r²SCAN+rVV10 gives NbSeS (R3m) an electron effective mass m* of 3.10 mₑ.

r2SCAN meta-GGA predicts that face-centered cubic hafnium has an electronic density of states at the Fermi level N(E_F) of 1.34 per eV per atom.